Computed values

Q: What does HSE06 give for Sr₂Nb₂O₇ [C2/m]?
A: The calculated band gap is 5.68 eV.
In experiments on Sr2Nb2O7 (layered perovskite, Cmc21), the band gap is 3.9 eV.

Q: What does LDA give for the (112̄0) surface of AgAl₆ [R3̄m] (thickness t = 7.2 Å)?
A: The calculated band gap is 0.00 eV.

Q: What does rev-vdW-DF2 give for ZrTe₃ [P2₁/m]?
A: The calculated band gap is 0.00 eV.
Experiment gives ZrTe3 (P21/m) a band gap of 0 eV (monoclinic, a metal, no gap).

Q: What does HSE12s+SOC give for a (001) film of Ni5GeAs2 (about 11 Å thick (on the ordered crystal's own axes), with Sb for the outermost As)?
A: The calculated band gap is 0.00 eV.

Q: What does revM06 give for Cs₅CuSb₂ [R3̄m]?
A: The calculated band gap is 2.51 eV.

Q: What does HISS give for ZrSn₃S₇Se [Pm]?
A: The calculated band gap is 1.50 eV.

Task: estimate the HSE06 result for the (110) surface of HfTiTaPd [P4mm] (6.8 Å film).
Answer: calculated band gap 0.00 eV

Task: estimate the HSE06 result for a film, in (101) orientation, of CaCl₂ (≈14-Å-thick layer).
Answer: calculated band gap 6.44 eV

Task: estimate the HSE12s result for the (100) surface of Al₂MoO₆ [P4₂/mnm] (thickness t = 4.5 Å).
Answer: calculated band gap 3.37 eV

Task: estimate the HSE06 result for the (001) surface of Y₆CoCu₅ [Immm] (thickness t = 7.2 Å).
Answer: calculated band gap 0.00 eV

Q: What does LDA give for the (0001) surface of Cu₄Al [P3̄m1] (thickness t = 20.3 Å)?
A: The calculated band gap is 0.00 eV.

Task: estimate the r2SCAN result for the (112̄0) surface of NbAuAl [P6̄m2] (thickness t = 6.6 Å).
Answer: calculated band gap 0.00 eV